Calculated properties

LDA run on 4H-SnS2 (P63mc), -2% uniaxial strain along [11-20] finished: onset of strong absorption (10 per μm) = 2.478 eV, reflectance at 589 nm = 29.83 %, refractive index at 589 nm = 3.385, extinction coefficient at 589 nm = 0.262, refractive index at 193 nm = 2.368, extinction coefficient at 193 nm = 2.585 [experimental value: unstrained SnS2 (P-3m1): refractive index 2.85 (in the basal plane)]
MACE-MPA-0 (machine-learned potential) run on hexagonal Co2InY (P6_3/mmc) finished: bulk modulus = 92 GPa
PBEsol run on rhombohedral AgCl6Mo (R-3), +2% uniaxial strain along [1-100] finished: volume = 22.9 Å³ per atom
HSE06 run on trigonal Ba3Mg4Sb6Zn2 (P31m), -1.6% uniaxial strain along [11-20] finished: mean electron mass = 0.30 electron masses
r2SCAN+D3(BJ) run on GaBr2I (C2/m), at 6 GPa finished: volume = 28.4 Å³ per atom
rev-vdW-DF2 run on monoclinic Bi3SbSe2Te4 (Pm), +2% biaxial strain in the (010) plane, other dimensions held finished: calculated smallest direct gap = 0.147 eV
r²SCAN run on rhombohedral CsF6Pt (R-3m) finished: lattice constant a = 7.964 Å, lattice constant c = 7.900 Å, density = 5.074 g/cm³, mean distance to the nearest neighbour = 2.053 Å, shortest distance from Cs to its first shell of neighbours = 3.060 Å, longest distance from Cs to its first shell of neighbours = 3.221 Å
PBEsol run on ZnWO4 (P2/c), -1% biaxial strain in the (010) plane finished: mean electron mass = 1.26 electron masses